Simulation summary

With DFT (PBE), we obtain for tetragonal BaRh2Ge2(001) surface [I4/mmm, #139] a surface formation energy of 0.69 J/m².
Calculations on rhombohedral NaLi2BiCl6(0001) surface [R-3, #148] (against: GaAs) with r²SCAN+rVV10 yield an ionization energy calculated with the slab's functional of 7.30 eV and an electron affinity calculated with the slab's functional of 2.89 eV.
With r2SCAN meta-GGA, we obtain for LaNi2Be2 [I4/mmm] a formation enthalpy of -0.21 eV/atom.
With r²SCAN+rVV10, we obtain for trigonal Ge8Sb2Te11 [P-3m1, #164] a crystal density of 6.31 g/cm^3, a decomposition energy (negative if stable) of 36 meV atom⁻¹ and a cohesive energy per atom of 3.16 eV/atom. In experiments on Ge8Sb2Te11 (phase not stated), the density is 6 g/cm³ (experimental, crystalline state).
With DFT (PBEsol), we obtain for a 1.1 µm layer of doped (1 × 10¹⁵/cm³) Al3InP4 an energy above the parent binary compounds of 8.6 meV atom⁻¹.
With r2SCAN meta-GGA, we obtain for monoclinic MnNi3Ga3Si2 [Cm, #8] a formation enthalpy of -0.29 eV/atom.
Calculations on trigonal GaAlS3(0001) surface [P-3m1, #164] with r²SCAN+rVV10 yield a semilocal ionization energy of 7.61 eV and an electron affinity (semilocal DFT) of 5.41 eV.
Calculations on orthorhombic indium oxyhydroxide (InO(OH)) [Pmn21, #31] with r2SCAN meta-GGA yield a formation enthalpy of -1.57 eV/atom.